DFT results

compound & case & functional & remark & QCC C_Q for Zn-67 [MHz] \\
\hline
a-InGaZnO$_4$ & Zn atom (bonded to 4 O; 3.88 Å from the defect) at an O vacancy (charge +2; the missing O was bonded to 3 In; nearest metals In at 2.1 Å, In at 2.2 Å, In at 2.2 Å, Zn at 3.0 Å and In at 3.2 Å) & HSE06 on r²SCAN geometries & such values missed their lab check; a learned potential made the glass & 22.2 \\